First-principles data

Compound, Symmetry, System, Theory, Remark, Result
Al2 Ca1 Si2, "P-3m1, no. 164", "gap: HSE06, wavelength: 365, period: 100, width: 30, height: 150", an index that was given by hand, with an index that was given by hand, pass-axis transmittance of the wire grid at 365 nm 58 %; film RI at 365 nm 4.02; film extinction coefficient at 365 nm 2.49
Re1 Si12 Ti3 W2, "P6_422, no. 181", -, "Meep, on r2SCAN", -, pass-axis transmittance of the wire grid at 365 nm 58 %
Si4 Ti1 W1, "F222, no. 22", "gap: HSE06, wavelength: 365, period: 100, width: 30, height: 150", an index that was given by hand, with an index that was given by hand, pass-axis transmittance of the wire grid at 365 nm 58 %; film RI at 365 nm 4.04; film extinction coefficient at 365 nm 2.46
Cd1 Sb2 Sr1 Zn1, "P3m1, no. 156", "gap: HSE06, wavelength: 365, period: 100, width: 30, height: 150", an index that was given by hand, with an index that was given by hand, pass-axis transmittance of the wire grid at 365 nm 58 %; film RI at 365 nm 4.01; film extinction coefficient at 365 nm 2.50